## free-standing HfO₂ slab (parent phase: antipolar orthorhombic Pbca, orientation: (100), cation layers: 6), orientation given for a 10.0 × 5.2 × 5.0 Å bulk cell, each surface carrying 4 adsorbed H₂O per 26 Å²
one-shot HSE06 on r2SCAN+rVV10 orbitals and geometries results
remark: the same calculation in r2SCAN+rVV10 missed its lab check; the bare film is only metastable
total-energy change on adsorption per H₂O added to the pristine slab (negative if stabilizing): -1.061 eV

## a free-standing (001) film of 6 cation layers cut from tetragonal (P42/nmc) ZrO2, indexed on a 3.6 × 3.6 × 5.2 Å cell, with 1 × (3 O replaced by 2 N) on each face per 26 Å² cell
r2SCAN+rVV10 results
remark: not checked against measurements; the bare film is only metastable; it may have no barrier to the lower form; only metastable
ΔE per 3 O → 2 N substitution (vs. bare film, NH₃ in, H₂O out, negative if favorable): 6.398 eV
IE shift vs. bare film (from bulk Ev, avg. of both faces): -1.98 eV

## a free-standing (100) film of 8 cation layers cut from tetragonal (P42/nmc) Hf0.5Zr0.5O2, indexed on a 3.6 × 3.6 × 5.2 Å cell, Hf and Zr in alternate planes, with 3 H2O taken up on each face per 37 Å² cell
LDA on r2SCAN+rVV10 geometries results
remark: the same calculation in r2SCAN+rVV10 missed its lab check; the bare film is only metastable; it may have no barrier to the lower form; only metastable
total-energy change on adsorption per H₂O added to the pristine slab (negative if stabilizing): -1.812 eV